{"formula": "clean (100)-oriented TiN surface", "case": "reaction RuCpEt(CO)2 → Ru(C5H5)Et(CO)* + CO* (RuCpEt(CO)2 = dicarbonyl(cyclopentadienyl)(ethyl)ruthenium) at a full inhibitor layer of butanethiol (bound by BuSH → C4H9S* + ½ H2; 5.6 per nm²), less one molecule per cell,, cell footprint 1.78 nm²", "xc": "r²SCAN+rVV10", "remark": "a spectator ligand has slipped on or left its metal; an unconfirmed saddle; the inhibitors move aside, over an unknown barrier; the reference layer relaxed to a lower form", "Bader atomic charge of the Ti atom taking part in the reaction, at the transition state [e]": 1.87, "Bader atomic charge of the Ru atom taking part in the reaction, at the transition state [e]": 0.85, "Bader atomic charge of the C atom taking part in the reaction, at the transition state [e]": 0.60}